DFT results

When one Ir atom on a free-standing pristine HfSe₂ monolayer with the octahedral 1T structure is calculated with HSE06+rVV10 on r2SCAN+rVV10 geometries (remark: not checked against measurements), the barrier to pass through the sheet from where it lands is 1.22 eV.